DFT results

crystal, symmetry, case, method, volume [Å³ per atom]
FrOsF6, R-3m, (10-10)-plane biaxial strain: -2%, r2SCANh, 19.1